DFT results

With MS2, we obtain for a nanosheet of NiO (remark: doubtful: the run may have ended in a false, metastable or unconverged electronic or spin state) a theoretical band gap of 0.00 eV.